## Ag3Hg2In3Te8 (P-4, No. 81), temperature: 300, grain: 20, mass of: Hg, mass: 112.4
Boltzmann equation in r2SCAN+rVV10, with Hg's mass set to 112.4 results
four-phonon contribution to the total scattering rate of heat-carrying phonons at 300 K with one element's mass modified (BTE, r2SCAN): 36.7 %
mean free path Λ_50 at which the normalized cumulative κ_lat reaches 0.5 (r²SCAN BTE, one element's mass modified, T = 300 K): 32.5 nm
lattice thermal conductivity along the a axis at 300 K from the Boltzmann transport equation in r2SCAN with the atomic mass of one element changed: 0.91 W m-1 K-1
b-direction κ_ph at 300 K from the Peierls–Boltzmann equation at the r²SCAN level, with one element assigned a different atomic mass: 0.91 W m-1 K-1
lattice thermal conductivity along the c axis at 300 K (BTE, r2SCAN, one element's mass modified): 0.87 W m-1 K-1
direction-averaged κ_L (20 nm grains, 300 K, r²SCAN phonon BTE, one element's mass changed): 0.46 W m-1 K-1

## Mg3SSe2 (Cc, No. 9), temperature: 300, mass of: Se, mass: 127.6
Boltzmann equation in r2SCAN+rVV10, with Se's mass set to 127.6 results
four-phonon contribution to the total scattering rate of heat-carrying phonons at 300 K with one element's mass modified (BTE, r2SCAN): 9.8 %
mean free path Λ_50 at which the normalized cumulative κ_lat reaches 0.5 (r²SCAN BTE, one element's mass modified, T = 300 K): 131.4 nm
lattice thermal conductivity along the a axis at 300 K from the Boltzmann transport equation in r2SCAN with the atomic mass of one element changed: 10.29 W m-1 K-1
b-direction κ_ph at 300 K from the Peierls–Boltzmann equation at the r²SCAN level, with one element assigned a different atomic mass: 8.51 W m-1 K-1
lattice thermal conductivity along the c axis at 300 K (BTE, r2SCAN, one element's mass modified): 9.99 W m-1 K-1